[HISS] Li5CuO4 (P-1, no. 2): computed smallest direct gap = 3.529 eV, hole mass (harmonic mean over directions) = 1.619 m_e